PBEsol gives fluorine diffusion in bulk face-centered cubic iridium (remark: the same calculation in r2SCAN missed its lab check) an E_m of the F–vacancy complex on Ir sites of 2.63 eV and a migration energy of the F interstitial of 1.30 eV.